NaLiNb2O6 [R3], +1.6% biaxial (11-20) strain at constant perpendicular cell length by revPBE (remark: doubtful) -> direction-averaged hole mass mh (harmonic mean) 2.946 mₑ
ScSn2NbO6 [Amm2] by DFT-PBE -> direction-averaged hole mass mh (harmonic mean) 0.608 mₑ, Hill-averaged shear modulus GH 27.92 GPa, polycrystalline Young's modulus (Hill) 75.13 GPa
PbSn3O4 [Cm], pressure: 1 GPa by rev-vdW-DF2 -> direction-averaged hole mass mh (harmonic mean) 1.145 mₑ
MnNiP2S6 [C2] by DFT-PBEsol (remark: doubtful: the gap is so narrow that the bands may be inverted) -> direction-averaged hole mass mh (harmonic mean) 0.700 mₑ
Tl2SnSe3 [P-1] by DFT (LDA) -> direction-averaged hole mass mh (harmonic mean) 0.326 mₑ
KLuTi2O6 [Amm2] by PBEsol+U -> direction-averaged hole mass mh (harmonic mean) 1.411 mₑ
HfSiC2 [P63mc] by DFT-PBEsol -> direction-averaged hole mass mh (harmonic mean) 0.479 mₑ
Ga5BN6 [R3] by DFT-PBEsol -> direction-averaged hole mass mh (harmonic mean) 0.561 mₑ
Al2SeS [Pmn21] by DFT-PBE -> direction-averaged hole mass mh (harmonic mean) 1.047 mₑ
LiLaTi2O6 [I-42m] by mBJ -> direction-averaged hole mass mh (harmonic mean) 2.650 mₑ
In2YAlN4 [Ama2] by DFT-PBEsol (remark: doubtful: it relaxed to a cell whose proportions differ from the given one's by over 8%) -> direction-averaged hole mass mh (harmonic mean) 3.369 mₑ, energy relative to the I-4 ordering 10.45 meV/atom
ScNaF4 [R-3m], uniaxially strained by +2.4% along [0001], zero transverse strain by GLLB-SC (remark: doubtful) -> direction-averaged hole mass mh (harmonic mean) 1.970 mₑ
PbZnSeTe [R3m] by DFT-PBE -> direction-averaged hole mass mh (harmonic mean) 0.413 mₑ
CaAlGaSe4 [I-4] by DFT-PBEsol (remark: doubtful) -> direction-averaged hole mass mh (harmonic mean) 1.028 mₑ
ordered In0.75Ga0.25Se [P3m1] by PBEsol+D3 (remark: doubtful: the gap is so narrow that the bands may be inverted) -> direction-averaged hole mass mh (harmonic mean) 0.096 mₑ
Ge2SbGaS5 [P3m1] by DFT-PBEsol (remark: doubtful: the gap is so narrow that the bands may be inverted) -> direction-averaged hole mass mh (harmonic mean) 0.641 mₑ